| compound | space group | case | method | remark | result |
|---|---|---|---|---|---|
| HfTa3 (010) surface | No. 65 | 7.1 Å slab | DFT-PBE | - | calculated electronic band gap 0.00 eV |
| TaAsCl | No. 160 | nanosheet, 1L | DFT-r2SCAN | doubtful: it includes the strain energy of another functional's geometry | enthalpy of formation -0.55 eV per atom |